Simulation summary

wurtzite AlN [P63mc], Zn on Al's site next to Zr on Al's site, in its lowest form at each charge
functional: HSE06
remark: not checked against measurements
lowest principal value of the elastic dipole tensor for q = +1, E_F = E_VBM (positive = expansive): 15.0 eV
P_2 (principal elastic dipole components ordered P_1 ≤ P_2 ≤ P_3, positive = expansive), q = +1, E_F = E_VBM: 16.9 eV
highest elastic dipole principal value for the defect with charge +1, Fermi level at the top of the valence band (expansion positive): 17.0 eV

Zn on Hf's site near the interface of amorphous HfO2 on amorphous In3GaZn2O8, 0.9 Å into the amorphous HfO2 from interface 2, at a site bonded to 8 O
functional: TASK
remark: one site in one model; a metastable level in HSE06; the glass itself may hold the carrier; includes a wider rearrangement of the stack; involves a charge at which the stack's own anions bond to each other; not converged with the cell's size; the same calculation in HSE06 missed its lab check
trap energy E_T − E_V for the +2/+1 transition, with respect to the a-In3GaZn2O8 valence band: 0.02 eV

wurtzite AlN with Mg on 16.7% of the cation sites and Si on 16.7% of the cation sites, (0001) film at +1% biaxial strain, one quasi-random Al32Mg8Si8N48 cell, lowest unconstrained path found for polarization reversal in 48 formula units
functional: r2SCAN+rVV10
remark: not checked against measurements
transition-state energy for polarization switching, relative to the initial polar state: 88.8 meV per formula unit

amorphous InGaZnO4 surface with 6.9 OH groups per nm², band of the Ga-O stretch of O bonded to Ga, In and Sn (mixed with the Sn-O stretch of O bonded to Ga, In and Sn; one mode per cell) at the reacting site before the step O-SnMe3* + H2O → O-SnMe2(OH)* + CH4 (earlier: SnMe4 binds at O-H and loses Me as CH4), 1.2 nm² supercell
functional: r2SCAN+rVV10
remark: not checked against measurements; one small patch, and a learned potential made the glass
per-cell infrared absorption intensity for light polarized normal to the surface: 88 km/mol

amorphous In-Ga-Zn oxide (In:Ga:Zn = 1:3:6), In atom (bonded to 6 O at 2.10 to 2.36 Å), defect-free, quenched sample 8
functional: HSE06 on r2SCAN geometries
remark: such values missed their lab check, which had only other elements; a learned potential made the glass; the sign means little, as η is near 1
nuclear quadrupole interaction constant C_Q(¹¹⁵In): -200 MHz

SiH2(OH)-Si(SiH3)2GeH3/HF2⁻ etch reaction (SiGe cluster model, Si-Si bond breaking, aqueous), 3 additional explicit H₂O, etchant at 1 mol L⁻¹, associative reaction path
functional: r2SCAN-D4/SMD//B3LYP-D4
remark: this method missed its lab check; no saddle was found, so a constrained structure stands in for it
ΔG_TS1 relative to the sum of the isolated reactants (Si–F bond making, T = 25 °C): 52.2 kJ mol⁻¹
ΔG‡ of TS2 (Si–Si scission, 25 °C) measured from the separated reactants: 34.1 kJ mol⁻¹

polar orthorhombic (Pca21) HfO2 with Lu on 6.25% of the cation sites and compensating vacancies on 1.56% of the O sites, film orientation (111), -2% biaxial strain, Hf30Lu2O63 simulation cell, one quasi-random structure
functional: r2SCAN+rVV10
average AIM (Bader) charge of Lu: 2.20 e
average AIM (Bader) charge of Hf: 2.72 e
average AIM (Bader) charge of O: -1.37 e

4H-silicon carbide [P63mc, no. 186], Si–Ga defect pair (Si_C–Ga_Si), most stable geometry for each charge state
functional: HSE06
remark: the pair may not be bound; not checked against measurements
acceptor level (-/0) above E_v: 1.49 eV
shift per unit pressure of the (0/-1) defect level measured from the valence band edge, E_T − E_V: 8 meV/GPa
pressure coefficient of the energy separation from the (0/-1) level up to the CBM: -6 meV/GPa

transition state of the gas-phase oxidative addition TaHCp2 + N2H4 → TaH(NH2)2Cp2, step 2 of 2 along the triplet reaction coordinate
functional: ωB97X-D3(BJ)
absolute frequency of the imaginary mode: 2335 cm⁻¹
Hirshfeld charge of the first reactant fragment: -0.20 e
sum of atomic spin populations over the first reactant: 1.52

nitrogen vacancy near the Si3N4/GaN(1-100) interface, distance to interface 2 = 5.2 Å, in a-Si3N4, Si coordination number 3
functional: HSE06
remark: one site in one model
total spin magnetic moment (q = -1): 0.00 μB
smallest Si-Si interatomic distance across the vacant site (charge state -1): 2.32 angstrom

hexagonal lanthana, N–Hf defect pair (N_O–Hf_La), most stable geometry for each charge state
functional: HSE06
remark: the supercell may bias an open shell's anisotropy; its two charges lie on unlike sites or axes; not checked against measurements
thermodynamic transition level ε(+3/0) relative to the valence band maximum at a hydrostatic volumetric strain of -1.5%: 2.062 eV
thermodynamic transition level ε(+3/0) relative to the valence band maximum at a hydrostatic volumetric strain of +1.5%: 2.109 eV
(+3/0) charge transition level above the VBM at -2% biaxial strain in the (001) plane: 1.967 eV
(+3/0) charge transition level above the VBM at +2% biaxial strain in the (001) plane: 2.107 eV
CTL (+3/0) from the valence band edge at -1% strain, [100] uniaxial loading, most favourable orientation: 2.049 eV
CTL (+3/0) from the valence band edge at +1% strain, [100] uniaxial loading, most favourable orientation: 2.084 eV

fluorinated MgO(111), with 13.1 bridging F per nm², after adsorbing 6.6 HF per nm², removal of one surface atom as H2O(g), 0.92 nm² cell
functional: r2SCAN+rVV10
remark: not checked against measurements; a rebuilt layer, which a real surface needn't reach; an upper bound
energy required for removal at the least strongly held site found, any ligands being taken from the surface: 1.27 eV

F-terminated amorphous HfO2 (6.7 F nm⁻²), surface Hf atom (bonded to 3 O and 3 F, and to O of the adsorbate; 2.6 Å below the adsorbate-free surface's top heavy atom) beside intact adsorbed HCOOH, areal coverage of 0.84 per square nanometer
functional: r2SCAN ΔSCF on r2SCAN+rVV10 geometries
remark: its lab check passed, but had no case like this; one small patch, and a learned potential made the glass; the surface is metastable, as it has a lower form; at best metastable, as a reacted form is lower; a bond of the surface opens; less sure for a transition metal in a compound
ΔBE(Hf 4f7/2) vs. the substrate peak: 0.65 eV
ΔBE_initial(Hf 4f7/2) vs. substrate peak: 0.37 eV
Hf 4f7/2 core-level shift from the substrate line (final-state part only): 0.28 eV

CH3CHCHC adsorbed on Ir(100)
functional: RPBE//rev-vdW-DF2
remark: the same calculation in rev-vdW-DF2 missed its lab check
ΔE_f [CH4(g)/H2(g) reference]: 3.97 eV

rutile titania [P42/mnm, no. 136], Ta atom occupying a Ti lattice site (Ta_Ti), charge 0, spin 1/2, about C2v symmetry, nucleus: Ti with 6 O at 1.93 to 2.00 Å, 3.56 Å from the atom with the most spin, mean of 2 alike
functional: DD-PBE0 on HSE06 geometries
remark: not checked against measurements; the defect's images may have set the spin's place
C_Q(⁴⁷Ti): -13.7 MHz

gaseous RuH(CH2CHCHCH2)Br(CO)2
functional: ωB97X-D3(BJ)
remark: a species has a lower, rearranged form
permanent electric dipole moment (μ): 5.36 D